Relaxed structures from a DFT study of the etch step (*O)Si(OH)3 + H2O(g) + H2O(g) → *OH + H2O(g) + Si(OH)4(g) (H2O breaking the last Si-O back bond, with a second H2O as the proton's relay; once the site has reacted with 2 H2O) on amorphous SiO2 with 1.4 free OH per nm²

They can include metastable forms, forms that only their symmetry keeps from distorting, and reference structures, such as a clean host or a free molecule. Many lattices were held, and may come from another functional. Learned potentials proposed many of the starting structures, and made any amorphous part.

A slab (12 H, 60 O and 29 Si atoms), relaxed in r2SCAN+rVV10 with the first 34 atoms held:
101
Lattice="12.0481 0 0 -0.1842 12.0409 0 0 0 27.5" pbc="T T F"
H 6.495 8.504 6
H 1.397 2.37 6.221
H 5.891 4.253 6.189
H 11.44 11.547 6.235
O 0.269 11.591 6.618
O 0.771 2.226 6.933
O 8.161 3.645 7.092
H 10.633 4.226 7.212
Si 6.606 3.958 7.436
Si 6.571 8.685 7.449
Si 0.771 0.764 7.654
O 7.192 10.182 7.743
H 2.94 4.14 7.884
Si 9.444 3.98 8.027
O 5.941 2.668 8.148
O 7.549 7.546 8.092
O 5.076 8.57 8.086
O 2.237 0.405 8.21
O 6.488 5.182 8.481
O 9.145 0.083 8.704
O 11.695 0.874 8.784
O 9.067 5.368 8.81
O 3.884 10.753 8.875
O 9.703 2.679 8.951
Si 7.654 6.183 8.968
Si 7.948 10.878 9
Si 3.326 0.06 9.347
Si 10.2 1.178 9.301
Si 4.285 9.267 9.312
O 8.806 9.659 9.647
O 2.968 8.441 9.835
O 6.863 11.426 10.101
O 5.329 9.28 10.562
O 2.308 11.819 10.685
Si 3.04 4.287 9.375
O 4.473 1.136 9.634
Si 5.367 2.458 9.626
O 3.095 5.878 9.57
O 4.412 3.689 10.03
O 1.807 3.639 10.225
O 7.315 6.38 10.54
O 6.69 2.346 10.55
Si 2.871 7.049 10.635
O 10.379 1.064 10.882
O 1.438 6.88 11.339
Si 9.118 9.437 11.262
O 9.09 3.197 11.611
O 11.724 3.246 11.708
O 4.112 7.108 11.698
O 8.98 7.889 11.704
O 10.555 10.025 11.679
Si 7.055 11.53 11.702
Si 7.675 2.451 11.797
Si 1.305 3.348 11.752
Si 10.443 2.299 11.934
Si 5.028 8.445 11.943
Si 7.663 6.985 12.007
O 7.97 10.272 12.069
Si 1.965 0.275 12.154
O 8.136 0.853 12.187
O 1.933 1.923 12.233
H 10.966 5.371 12.376
O 6.427 7.915 12.52
O 0.286 11.781 12.471
O 5.741 11.798 12.596
O 1.612 4.661 12.695
Si 0.972 6.195 12.744
O 11.399 6.08 12.866
O 4.218 9.406 12.917
O 6.865 3.01 13.034
Si 11.236 10.695 13.008
O 7.819 5.834 13.148
O 2.814 11.699 13.241
O 10.332 1.65 13.371
H 5.031 6.142 13.558
O -0.002 9.529 13.781
Si 9.127 0.582 13.944
O 1.417 7.236 13.898
O 10.022 11.353 13.904
Si 3.547 10.438 13.963
O 5.39 5.699 14.331
Si 5.976 11.985 14.256
O 7.572 11.604 14.397
H 10.486 6.641 14.498
O 8.653 8.778 14.481
Si 7.115 2.615 14.609
Si 6.981 5.566 14.573
Si 1.095 8.679 14.645
H 8.261 9.652 14.613
O 5.961 1.464 14.839
O 2.457 9.574 14.779
O 8.516 1.846 14.859
O 4.794 11.041 14.853
O 7.139 4.08 15.274
O 10.252 6.919 15.4
O 7.595 6.61 15.635
Si 8.83 7.683 15.657
O 0.569 8.398 16.133
H 11.806 7.863 16.171
O 8.887 8.388 17.112
H 8.478 7.938 17.853

A slab (16 H, 62 O and 29 Si atoms), relaxed in r2SCAN+rVV10 with the first 34 atoms held:
107
Lattice="12.0481 0 0 -0.1842 12.0409 0 0 0 27.5" pbc="T T F"
H 6.495 8.504 6
H 1.397 2.37 6.221
H 5.891 4.253 6.189
H 11.44 11.547 6.235
O 0.269 11.591 6.618
O 0.771 2.226 6.933
O 8.161 3.645 7.092
H 10.633 4.226 7.212
Si 6.606 3.958 7.436
Si 6.571 8.685 7.449
Si 0.771 0.764 7.654
O 7.192 10.182 7.743
H 2.94 4.14 7.884
Si 9.444 3.98 8.027
O 5.941 2.668 8.148
O 7.549 7.546 8.092
O 5.076 8.57 8.086
O 2.237 0.405 8.21
O 6.488 5.182 8.481
O 9.145 0.083 8.704
O 11.695 0.874 8.784
O 9.067 5.368 8.81
O 3.884 10.753 8.875
O 9.703 2.679 8.951
Si 7.654 6.183 8.968
Si 7.948 10.878 9
Si 3.326 0.06 9.347
Si 10.2 1.178 9.301
Si 4.285 9.267 9.312
O 8.806 9.659 9.647
O 2.968 8.441 9.835
O 6.863 11.426 10.101
O 5.329 9.28 10.562
O 2.308 11.819 10.685
Si 3.044 4.287 9.376
O 3.082 5.88 9.549
O 4.468 1.138 9.634
Si 5.365 2.457 9.623
O 4.423 3.695 10.029
O 1.823 3.643 10.242
O 6.699 2.311 10.53
O 7.36 6.385 10.551
Si 2.899 7.045 10.628
O 10.328 1.037 10.884
Si 9.114 9.444 11.262
O 1.485 6.921 11.363
O 9.079 3.179 11.621
O 4.162 7.079 11.648
O 11.745 3.139 11.674
O 10.551 10.043 11.668
Si 7.035 11.515 11.702
Si 7.662 2.447 11.786
Si 1.298 3.344 11.76
O 9.008 7.901 11.774
Si 10.431 2.28 11.934
Si 5.044 8.415 11.932
Si 7.669 6.974 12.03
Si 1.966 0.291 12.15
O 7.97 10.272 12.08
O 8.109 0.841 12.219
O 1.982 1.936 12.251
H 10.822 6.793 12.392
O 0.259 11.844 12.45
O 11.353 5.998 12.544
O 6.466 7.952 12.495
O 5.716 11.781 12.588
O 1.534 4.664 12.716
Si 0.907 6.202 12.702
O 4.235 9.376 12.911
O 6.811 3.019 12.99
Si 11.23 10.744 12.984
O 7.816 5.851 13.194
O 2.78 11.658 13.237
O 10.306 1.623 13.374
O 0.002 9.603 13.771
Si 9.066 0.589 13.918
O 1.283 7.212 13.925
Si 3.528 10.394 13.941
O 9.978 11.331 13.912
Si 5.931 11.98 14.247
H 10.201 6.487 14.345
O 7.529 11.613 14.421
Si 7.038 2.631 14.561
Si 1.036 8.678 14.641
Si 7.209 5.658 14.743
O 10.268 7.38 14.696
O 2.456 9.498 14.739
O 5.899 1.468 14.803
O 8.453 1.879 14.819
O 4.761 11.024 14.845
O 5.745 6.332 14.865
H 5.814 7.295 14.922
H 7.733 9.491 15.001
O 7.009 4.09 15.238
O 7.692 8.537 15.158
H 9.895 9.972 15.525
Si 9.074 7.829 15.745
O 8.306 6.257 15.758
O 0.501 8.534 16.148
H 11.601 8.788 16.225
O 9.892 9.282 16.202
H 8.76 4.988 17.078
O 9.346 7.455 17.505
H 10.013 4.427 17.799
H 9.417 6.474 17.808
O 9.236 4.98 17.934
H 9.949 8.07 17.94

A slab (16 H, 62 O and 29 Si atoms), relaxed in r2SCAN+rVV10 with the first 34 atoms held:
107
Lattice="12.0481 0 0 -0.1842 12.0409 0 0 0 27.5" pbc="T T F"
H 6.495 8.504 6
H 1.397 2.37 6.221
H 5.891 4.253 6.189
H 11.44 11.547 6.235
O 0.269 11.591 6.618
O 0.771 2.226 6.933
O 8.161 3.645 7.092
H 10.633 4.226 7.212
Si 6.606 3.958 7.436
Si 6.571 8.685 7.449
Si 0.771 0.764 7.654
O 7.192 10.182 7.743
H 2.94 4.14 7.884
Si 9.444 3.98 8.027
O 5.941 2.668 8.148
O 7.549 7.546 8.092
O 5.076 8.57 8.086
O 2.237 0.405 8.21
O 6.488 5.182 8.481
O 9.145 0.083 8.704
O 11.695 0.874 8.784
O 9.067 5.368 8.81
O 3.884 10.753 8.875
O 9.703 2.679 8.951
Si 7.654 6.183 8.968
Si 7.948 10.878 9
Si 3.326 0.06 9.347
Si 10.2 1.178 9.301
Si 4.285 9.267 9.312
O 8.806 9.659 9.647
O 2.968 8.441 9.835
O 6.863 11.426 10.101
O 5.329 9.28 10.562
O 2.308 11.819 10.685
Si 3.045 4.291 9.376
O 4.465 1.139 9.636
Si 5.363 2.456 9.619
O 3.079 5.882 9.561
O 4.423 3.696 10.029
O 1.822 3.643 10.233
O 6.705 2.297 10.511
O 7.33 6.402 10.541
Si 2.884 7.049 10.636
O 10.334 1.058 10.886
Si 9.108 9.44 11.265
O 1.467 6.924 11.368
O 9.062 3.196 11.614
O 11.733 3.181 11.658
O 4.146 7.086 11.661
O 10.547 10.032 11.689
Si 7.036 11.519 11.697
Si 7.654 2.451 11.773
Si 1.289 3.363 11.751
O 8.975 7.909 11.777
Si 10.427 2.315 11.925
Si 5.038 8.419 11.938
Si 7.652 6.971 12.024
Si 1.965 0.303 12.144
O 7.968 10.278 12.085
O 8.118 0.845 12.212
O 1.957 1.946 12.243
O 0.266 11.831 12.45
O 6.445 7.932 12.539
O 5.713 11.793 12.574
O 1.54 4.681 12.701
O 11.35 6.047 12.675
Si 0.903 6.219 12.727
O 4.214 9.396 12.889
O 6.772 2.996 12.964
H 10.806 6.792 12.965
Si 11.23 10.746 12.99
O 7.808 5.81 13.137
O 2.791 11.693 13.235
O 10.307 1.657 13.366
O -0.015 9.625 13.833
Si 9.062 0.631 13.887
O 1.331 7.244 13.926
Si 3.53 10.418 13.928
O 9.979 11.367 13.909
Si 5.913 11.989 14.231
O 7.519 11.637 14.404
Si 6.985 2.623 14.542
Si 7.659 5.462 14.748
Si 1.063 8.692 14.652
O 2.454 9.548 14.741
O 5.857 1.462 14.795
O 8.416 1.899 14.782
O 10.01 7.749 14.844
O 4.767 11.019 14.836
H 9.87 6.775 14.956
H 7.731 10.024 14.992
O 6.88 4.08 15.205
O 9.214 5.279 15.186
H 6.923 7.546 15.245
O 7.8 9.151 15.435
O 6.815 6.612 15.499
H 10.315 10.578 15.66
Si 9.264 8.666 15.959
H 9.46 5.076 16.13
O 0.576 8.428 16.161
O 10.231 9.918 16.365
H 11.907 9.01 16.463
O 9.036 7.796 17.332
H 8.112 7.67 17.574
O 9.97 5.225 17.7
H 10.91 5.086 17.846
H 9.83 6.191 17.753

A slab (16 H, 62 O and 29 Si atoms), relaxed in r2SCAN+rVV10 with the first 34 atoms held:
107
Lattice="12.0481 0 0 -0.1842 12.0409 0 0 0 27.5" pbc="T T F"
H 6.495 8.504 6
H 1.397 2.37 6.221
H 5.891 4.253 6.189
H 11.44 11.547 6.235
O 0.269 11.591 6.618
O 0.771 2.226 6.933
O 8.161 3.645 7.092
H 10.633 4.226 7.212
Si 6.606 3.958 7.436
Si 6.571 8.685 7.449
Si 0.771 0.764 7.654
O 7.192 10.182 7.743
H 2.94 4.14 7.884
Si 9.444 3.98 8.027
O 5.941 2.668 8.148
O 7.549 7.546 8.092
O 5.076 8.57 8.086
O 2.237 0.405 8.21
O 6.488 5.182 8.481
O 9.145 0.083 8.704
O 11.695 0.874 8.784
O 9.067 5.368 8.81
O 3.884 10.753 8.875
O 9.703 2.679 8.951
Si 7.654 6.183 8.968
Si 7.948 10.878 9
Si 3.326 0.06 9.347
Si 10.2 1.178 9.301
Si 4.285 9.267 9.312
O 8.806 9.659 9.647
O 2.968 8.441 9.835
O 6.863 11.426 10.101
O 5.329 9.28 10.562
O 2.308 11.819 10.685
Si 3.057 4.292 9.376
O 4.471 1.135 9.636
Si 5.371 2.452 9.623
O 3.106 5.883 9.56
O 4.43 3.69 10.034
O 1.831 3.649 10.237
O 6.711 2.304 10.526
O 7.29 6.352 10.539
Si 2.871 7.048 10.631
O 10.361 1.059 10.886
O 1.429 6.869 11.322
Si 9.127 9.427 11.259
O 9.093 3.196 11.61
O 11.755 3.21 11.695
O 4.106 7.112 11.687
O 8.952 7.878 11.664
O 10.573 9.988 11.699
Si 7.062 11.519 11.701
Si 7.68 2.452 11.775
Si 1.323 3.356 11.76
Si 10.457 2.309 11.921
Si 5.025 8.432 11.945
Si 7.637 6.975 11.992
Si 1.966 0.29 12.149
O 7.993 10.278 12.082
O 8.148 0.85 12.212
O 1.971 1.936 12.244
O 0.265 11.832 12.435
O 6.445 7.951 12.508
O 5.752 11.807 12.595
O 1.611 4.663 12.723
Si 0.986 6.207 12.742
O 11.417 6.106 12.864
O 4.234 9.415 12.922
O 6.83 3.025 12.981
Si 11.252 10.719 12.999
O 7.774 5.843 13.154
O 2.796 11.691 13.243
O 10.341 1.682 13.381
H 11.069 5.337 13.371
H 10.411 7.401 13.737
O 0.11 9.642 13.799
Si 9.103 0.599 13.905
O 1.502 7.276 13.861
O 10.011 11.37 13.879
Si 3.563 10.448 13.962
O 9.898 8.076 14.217
Si 5.972 12.011 14.253
O 7.566 11.644 14.427
Si 7.069 2.653 14.553
H 10.313 3.38 14.615
Si 1.153 8.698 14.62
O 10.563 4.314 14.723
Si 7.269 5.671 14.726
O 5.938 1.497 14.815
O 8.496 1.914 14.801
O 2.512 9.582 14.823
O 4.801 11.066 14.854
O 5.887 6.442 15.018
O 7.052 4.119 15.217
H 9.808 4.753 15.15
H 5.998 7.394 15.153
H 7.816 9.626 15.155
O 7.726 8.731 15.516
O 8.51 6.249 15.62
Si 9.067 7.802 15.572
O 0.545 8.339 16.07
H 11.738 5.17 16.166
H 0.502 7.374 16.296
H 10.841 8.41 16.722
O -0.078 5.861 16.805
O 9.966 8.015 16.901
H 11.123 6.179 17.153

A slab (16 H, 62 O and 29 Si atoms), relaxed in r2SCAN+rVV10 with the first 34 atoms held:
107
Lattice="12.0481 0 0 -0.1842 12.0409 0 0 0 27.5" pbc="T T F"
H 6.495 8.504 6
H 1.397 2.37 6.221
H 5.891 4.253 6.189
H 11.44 11.547 6.235
O 0.269 11.591 6.618
O 0.771 2.226 6.933
O 8.161 3.645 7.092
H 10.633 4.226 7.212
Si 6.606 3.958 7.436
Si 6.571 8.685 7.449
Si 0.771 0.764 7.654
O 7.192 10.182 7.743
H 2.94 4.14 7.884
Si 9.444 3.98 8.027
O 5.941 2.668 8.148
O 7.549 7.546 8.092
O 5.076 8.57 8.086
O 2.237 0.405 8.21
O 6.488 5.182 8.481
O 9.145 0.083 8.704
O 11.695 0.874 8.784
O 9.067 5.368 8.81
O 3.884 10.753 8.875
O 9.703 2.679 8.951
Si 7.654 6.183 8.968
Si 7.948 10.878 9
Si 3.326 0.06 9.347
Si 10.2 1.178 9.301
Si 4.285 9.267 9.312
O 8.806 9.659 9.647
O 2.968 8.441 9.835
O 6.863 11.426 10.101
O 5.329 9.28 10.562
O 2.308 11.819 10.685
Si 3.054 4.288 9.372
O 3.107 5.88 9.545
O 4.471 1.135 9.637
Si 5.368 2.455 9.623
O 4.428 3.692 10.032
O 1.83 3.634 10.224
O 6.704 2.312 10.531
O 7.323 6.385 10.543
Si 2.868 7.041 10.618
O 10.355 1.058 10.886
O 1.427 6.867 11.297
Si 9.122 9.437 11.261
O 9.087 3.2 11.611
O 11.755 3.195 11.68
Si 1.321 3.35 11.749
O 4.107 7.1 11.672
O 8.969 7.905 11.736
O 10.562 10.026 11.677
Si 7.055 11.525 11.7
Si 7.674 2.458 11.78
Si 10.45 2.313 11.919
Si 5.022 8.421 11.932
Si 7.659 6.983 12.014
O 7.985 10.285 12.08
Si 1.974 0.287 12.151
O 8.136 0.856 12.211
O 1.966 1.928 12.242
O 6.429 7.928 12.523
O 0.29 11.797 12.474
O 5.743 11.797 12.597
O 1.621 4.656 12.7
O 11.398 6.077 12.729
Si 0.951 6.186 12.699
O 4.232 9.384 12.932
O 6.826 3.02 12.993
Si 11.235 10.715 12.998
O 7.787 5.833 13.156
O 2.822 11.695 13.232
O 10.332 1.682 13.376
H 10.994 5.45 13.362
O 1.471 7.241 13.838
O -0.017 9.563 13.815
Si 9.1 0.607 13.903
O 10.001 11.372 13.88
Si 3.55 10.433 13.951
Si 5.967 11.99 14.256
O 7.567 11.639 14.417
Si 7.066 2.639 14.564
Si 1.102 8.657 14.584
H 10.197 3.537 14.743
Si 7.23 5.65 14.703
H 5.657 7.22 14.662
O 8.552 8.691 14.677
H 8.355 9.639 14.661
O 5.936 1.478 14.821
O 8.495 1.907 14.814
O 10.498 4.458 14.805
O 2.445 9.579 14.764
O 5.769 6.299 14.911
O 4.79 11.041 14.852
O 7.068 4.102 15.235
H 9.772 4.962 15.212
O 8.387 6.3 15.651
O 0.503 8.296 16.04
Si 8.622 7.879 16.078
H 11.759 5.208 16.186
H 0.526 7.337 16.308
H 10.839 8.293 16.489
O -0.011 5.844 16.865
O 10.015 7.946 16.891
O 7.403 8.385 17.024
H 11.204 6.203 17.207
H 7.498 8.291 17.974

A slab (16 H, 62 O and 29 Si atoms), relaxed in r2SCAN+rVV10 with the first 34 atoms held:
107
Lattice="12.0481 0 0 -0.1842 12.0409 0 0 0 27.5" pbc="T T F"
H 6.495 8.504 6
H 1.397 2.37 6.221
H 5.891 4.253 6.189
H 11.44 11.547 6.235
O 0.269 11.591 6.618
O 0.771 2.226 6.933
O 8.161 3.645 7.092
H 10.633 4.226 7.212
Si 6.606 3.958 7.436
Si 6.571 8.685 7.449
Si 0.771 0.764 7.654
O 7.192 10.182 7.743
H 2.94 4.14 7.884
Si 9.444 3.98 8.027
O 5.941 2.668 8.148
O 7.549 7.546 8.092
O 5.076 8.57 8.086
O 2.237 0.405 8.21
O 6.488 5.182 8.481
O 9.145 0.083 8.704
O 11.695 0.874 8.784
O 9.067 5.368 8.81
O 3.884 10.753 8.875
O 9.703 2.679 8.951
Si 7.654 6.183 8.968
Si 7.948 10.878 9
Si 3.326 0.06 9.347
Si 10.2 1.178 9.301
Si 4.285 9.267 9.312
O 8.806 9.659 9.647
O 2.968 8.441 9.835
O 6.863 11.426 10.101
O 5.329 9.28 10.562
O 2.308 11.819 10.685
Si 3.053 4.289 9.373
O 4.471 1.135 9.637
Si 5.368 2.454 9.622
O 3.105 5.88 9.551
O 4.428 3.692 10.032
O 1.828 3.639 10.226
O 6.71 2.306 10.52
O 7.327 6.388 10.543
Si 2.875 7.044 10.624
O 10.347 1.061 10.888
O 1.439 6.88 11.317
Si 9.12 9.442 11.265
O 9.089 3.203 11.606
O 11.764 3.184 11.691
O 4.12 7.099 11.671
O 10.56 10.035 11.668
Si 7.051 11.526 11.699
Si 7.677 2.459 11.769
Si 1.328 3.354 11.755
O 8.962 7.914 11.77
Si 10.451 2.313 11.924
Si 5.022 8.426 11.937
Si 7.645 6.989 12.011
Si 1.967 0.297 12.146
O 7.982 10.289 12.084
O 8.13 0.857 12.217
O 1.991 1.939 12.242
O 0.262 11.855 12.44
O 6.439 7.956 12.519
O 5.732 11.799 12.585
O 1.627 4.66 12.705
O 11.4 6.068 12.701
Si 0.952 6.189 12.708
O 4.219 9.397 12.917
O 6.818 3.03 12.97
Si 11.238 10.743 12.976
O 7.745 5.843 13.166
O 2.786 11.68 13.242
O 10.312 1.702 13.388
H 10.985 5.514 13.39
O 0.072 9.619 13.739
Si 9.086 0.61 13.904
O 1.451 7.234 13.87
O 9.999 11.386 13.865
Si 3.542 10.43 13.951
Si 5.947 12.002 14.24
O 7.542 11.644 14.429
Si 7.033 2.644 14.541
Si 1.113 8.68 14.571
Si 7.137 5.657 14.694
O 5.899 1.488 14.792
O 8.46 1.915 14.808
H 10.225 3.602 14.768
O 2.478 9.554 14.794
O 4.782 11.047 14.847
O 10.466 4.538 14.866
O 5.697 6.35 14.893
H 5.733 7.313 14.965
O 9.912 8.335 15.096
O 6.979 4.107 15.212
H 9.669 4.993 15.186
H 7.523 9.603 15.279
H 10.794 8.476 15.505
O 7.355 8.72 15.645
O 8.276 6.289 15.676
Si 8.688 7.847 16
O 0.412 8.418 16.003
H 11.418 5.435 16.363
H 0.311 7.498 16.364
O 11.697 6.107 17.008
H 10.885 6.422 17.43
O 9.163 7.878 17.564
H 8.501 7.731 18.244

A slab (16 H, 62 O and 29 Si atoms), relaxed in r2SCAN+rVV10 with the first 34 atoms held:
107
Lattice="12.0481 0 0 -0.1842 12.0409 0 0 0 27.5" pbc="T T F"
H 6.495 8.504 6
H 1.397 2.37 6.221
H 5.891 4.253 6.189
H 11.44 11.547 6.235
O 0.269 11.591 6.618
O 0.771 2.226 6.933
O 8.161 3.645 7.092
H 10.633 4.226 7.212
Si 6.606 3.958 7.436
Si 6.571 8.685 7.449
Si 0.771 0.764 7.654
O 7.192 10.182 7.743
H 2.94 4.14 7.884
Si 9.444 3.98 8.027
O 5.941 2.668 8.148
O 7.549 7.546 8.092
O 5.076 8.57 8.086
O 2.237 0.405 8.21
O 6.488 5.182 8.481
O 9.145 0.083 8.704
O 11.695 0.874 8.784
O 9.067 5.368 8.81
O 3.884 10.753 8.875
O 9.703 2.679 8.951
Si 7.654 6.183 8.968
Si 7.948 10.878 9
Si 3.326 0.06 9.347
Si 10.2 1.178 9.301
Si 4.285 9.267 9.312
O 8.806 9.659 9.647
O 2.968 8.441 9.835
O 6.863 11.426 10.101
O 5.329 9.28 10.562
O 2.308 11.819 10.685
Si 3.043 4.288 9.378
O 4.471 1.137 9.636
Si 5.368 2.457 9.624
O 3.081 5.879 9.561
O 4.418 3.69 10.03
O 1.815 3.643 10.24
O 6.706 2.327 10.53
O 7.304 6.349 10.543
Si 2.886 7.049 10.635
O 10.37 1.061 10.883
Si 9.122 9.431 11.259
O 1.464 6.891 11.364
O 9.095 3.192 11.62
O 11.732 3.233 11.717
O 4.137 7.098 11.67
O 8.963 7.877 11.667
O 10.563 10.003 11.69
Si 7.056 11.518 11.702
Si 7.678 2.447 11.782
Si 1.314 3.35 11.766
Si 10.449 2.291 11.94
Si 5.037 8.428 11.942
Si 7.648 6.975 11.999
O 7.982 10.27 12.08
Si 1.955 0.277 12.15
O 8.137 0.848 12.198
O 1.953 1.928 12.246
H 10.98 5.366 12.324
O 0.251 11.832 12.434
O 6.456 7.948 12.511
O 5.74 11.799 12.591
O 1.599 4.664 12.718
O 11.393 6.083 12.817
Si 0.974 6.206 12.757
O 4.237 9.401 12.916
O 6.841 3.018 12.996
Si 11.24 10.718 13.001
O 7.811 5.846 13.163
O 2.778 11.666 13.244
O 10.331 1.644 13.38
H 10.371 7.266 13.78
O 0.094 9.632 13.779
Si 9.106 0.586 13.93
O 1.358 7.246 13.933
O 10.001 11.344 13.898
Si 3.549 10.421 13.96
O 9.922 7.993 14.245
Si 5.96 11.997 14.25
O 7.555 11.625 14.417
Si 7.078 2.633 14.568
Si 7.261 5.65 14.721
Si 1.097 8.709 14.673
O 5.931 1.484 14.812
O 8.489 1.881 14.827
O 2.509 9.528 14.8
O 4.785 11.052 14.848
O 5.842 6.383 14.943
H 5.91 7.34 15.059
H 7.872 9.655 15.136
O 7.055 4.103 15.227
O 7.762 8.766 15.509
Si 9.063 7.788 15.594
O 8.43 6.265 15.68
O 0.587 8.487 16.168
H 11.696 8.315 16.389
O 10.045 8.035 16.847
H 8.91 5.004 17.044
H 9.731 3.822 17.591
H 9.902 7.644 17.759
O 9.181 4.561 17.866
H 9.659 5.928 18.852
O 9.792 6.856 19.151
H 10.626 6.865 19.63

A slab (10 H, 57 O and 28 Si atoms), relaxed in r2SCAN+rVV10 with the first 34 atoms held:
95
Lattice="12.0481 0 0 -0.1842 12.0409 0 0 0 27.5" pbc="T T F"
H 6.495 8.504 6
H 1.397 2.37 6.221
H 5.891 4.253 6.189
H 11.44 11.547 6.235
O 0.269 11.591 6.618
O 0.771 2.226 6.933
O 8.161 3.645 7.092
H 10.633 4.226 7.212
Si 6.606 3.958 7.436
Si 6.571 8.685 7.449
Si 0.771 0.764 7.654
O 7.192 10.182 7.743
H 2.94 4.14 7.884
Si 9.444 3.98 8.027
O 5.941 2.668 8.148
O 7.549 7.546 8.092
O 5.076 8.57 8.086
O 2.237 0.405 8.21
O 6.488 5.182 8.481
O 9.145 0.083 8.704
O 11.695 0.874 8.784
O 9.067 5.368 8.81
O 3.884 10.753 8.875
O 9.703 2.679 8.951
Si 7.654 6.183 8.968
Si 7.948 10.878 9
Si 3.326 0.06 9.347
Si 10.2 1.178 9.301
Si 4.285 9.267 9.312
O 8.806 9.659 9.647
O 2.968 8.441 9.835
O 6.863 11.426 10.101
O 5.329 9.28 10.562
O 2.308 11.819 10.685
Si 3.032 4.284 9.373
O 4.471 1.136 9.635
Si 5.362 2.461 9.624
O 3.084 5.876 9.565
O 4.404 3.689 10.029
O 1.797 3.636 10.22
O 6.69 2.356 10.539
O 7.331 6.404 10.54
Si 2.873 7.048 10.631
O 10.378 1.062 10.883
O 1.448 6.899 11.345
Si 9.111 9.447 11.267
O 9.087 3.198 11.61
O 11.719 3.234 11.719
O 4.127 7.096 11.683
O 10.55 10.036 11.68
Si 7.049 11.533 11.702
Si 7.671 2.451 11.788
Si 1.298 3.35 11.75
O 8.968 7.915 11.776
Si 10.433 2.294 11.94
Si 5.027 8.445 11.942
Si 7.652 6.989 12.021
O 7.966 10.278 12.075
Si 1.963 0.282 12.151
O 8.126 0.857 12.17
O 1.933 1.927 12.231
H 10.95 5.348 12.369
O 6.423 7.932 12.532
O 0.286 11.784 12.478
O 5.726 11.793 12.587
O 1.607 4.667 12.686
Si 0.943 6.195 12.727
O 11.383 6.085 12.81
O 4.19 9.4 12.899
O 6.853 3.002 13.021
Si 11.222 10.712 13.011
O 7.762 5.83 13.152
O 2.811 11.709 13.241
H 4.871 5.92 13.252
O 10.311 1.644 13.378
O -0.034 9.537 13.8
O 1.38 7.233 13.899
Si 3.542 10.441 13.949
O 10.007 11.352 13.913
Si 9.101 0.584 13.958
O 5.222 5.419 13.997
Si 5.963 11.983 14.246
O 7.555 11.64 14.386
Si 6.773 5.513 14.451
Si 7.073 2.612 14.599
Si 1.086 8.684 14.621
O 5.923 1.46 14.828
O 2.443 9.578 14.76
O 4.787 11.028 14.846
O 8.49 1.873 14.861
O 7.023 4.085 15.256
O 7.13 6.706 15.488
O 0.615 8.436 16.145
H 11.893 7.885 16.296
H 6.73 6.675 16.36

A slab (10 H, 57 O and 28 Si atoms), relaxed in r2SCAN+rVV10 with the first 34 atoms held:
95
Lattice="12.0481 0 0 -0.1842 12.0409 0 0 0 27.5" pbc="T T F"
H 6.495 8.504 6
H 1.397 2.37 6.221
H 5.891 4.253 6.189
H 11.44 11.547 6.235
O 0.269 11.591 6.618
O 0.771 2.226 6.933
O 8.161 3.645 7.092
H 10.633 4.226 7.212
Si 6.606 3.958 7.436
Si 6.571 8.685 7.449
Si 0.771 0.764 7.654
O 7.192 10.182 7.743
H 2.94 4.14 7.884
Si 9.444 3.98 8.027
O 5.941 2.668 8.148
O 7.549 7.546 8.092
O 5.076 8.57 8.086
O 2.237 0.405 8.21
O 6.488 5.182 8.481
O 9.145 0.083 8.704
O 11.695 0.874 8.784
O 9.067 5.368 8.81
O 3.884 10.753 8.875
O 9.703 2.679 8.951
Si 7.654 6.183 8.968
Si 7.948 10.878 9
Si 3.326 0.06 9.347
Si 10.2 1.178 9.301
Si 4.285 9.267 9.312
O 8.806 9.659 9.647
O 2.968 8.441 9.835
O 6.863 11.426 10.101
O 5.329 9.28 10.562
O 2.308 11.819 10.685
Si 3.033 4.283 9.374
O 4.471 1.137 9.634
Si 5.364 2.46 9.624
O 3.085 5.875 9.563
O 4.407 3.69 10.03
O 1.799 3.635 10.222
O 6.695 2.353 10.534
O 7.322 6.41 10.537
Si 2.878 7.046 10.629
O 10.378 1.063 10.883
Si 9.111 9.446 11.267
O 1.458 6.9 11.35
O 9.086 3.197 11.61
O 11.719 3.234 11.717
O 4.141 7.091 11.671
O 10.549 10.033 11.682
Si 7.048 11.533 11.702
Si 7.671 2.45 11.787
Si 1.298 3.349 11.753
O 8.964 7.915 11.777
Si 10.434 2.294 11.942
Si 5.028 8.445 11.942
Si 7.65 6.985 12.019
O 7.964 10.277 12.075
Si 1.962 0.28 12.151
O 8.127 0.855 12.171
O 1.932 1.925 12.231
H 10.959 5.335 12.363
O 6.428 7.941 12.545
O 0.285 11.78 12.479
O 5.723 11.794 12.583
O 1.607 4.665 12.689
Si 0.944 6.193 12.729
O 11.383 6.084 12.793
O 4.188 9.394 12.902
O 6.843 3.001 13.013
Si 11.221 10.711 13.014
H 4.9 5.847 13.144
O 7.747 5.829 13.149
O 2.813 11.708 13.237
O 10.312 1.644 13.378
O -0.039 9.536 13.806
O 1.373 7.23 13.904
Si 3.538 10.439 13.948
O 10.001 11.351 13.91
Si 9.097 0.587 13.956
O 5.206 5.456 13.969
Si 5.959 11.99 14.244
O 7.55 11.639 14.385
Si 6.748 5.517 14.459
Si 7.068 2.62 14.594
Si 1.082 8.681 14.627
O 5.917 1.466 14.822
O 2.438 9.579 14.757
O 4.788 11.025 14.84
O 8.484 1.878 14.851
O 7.019 4.092 15.244
H 6.883 7.538 15.403
O 7.053 6.616 15.607
O 0.614 8.434 16.15
H -0.089 7.804 16.32
